Calculated properties

crystal & system & theory & remark & relaxation energy in charge state +1, from the equilibrium geometry of charge state 0 [eV] & Huang–Rhys factor in charge state +1, starting from the geometry of charge state 0 & energy of the effective phonon mode at charge +1, 1D configuration coordinate for the +1/0 transition [meV] & relaxation energy in charge state 0, from the equilibrium geometry of charge state +1 [eV] & Huang–Rhys factor in charge state 0, starting from the geometry of charge state +1 & energy of the effective phonon mode at charge 0, 1D configuration coordinate for the +1/0 transition [meV] \\
\hline
4H-silicon carbide & yttrium on the silicon site (Y$_\text{Si}$), on the quasi-cubic site of Si, net spin 0 μB at charge +1 and 1 μB at charge 0 & HISS & the spin is unsure; may be a broken-symmetry spin state; such values missed their lab check & 0.51 & 12 & 38 & 0.52 & 12 & 39 \\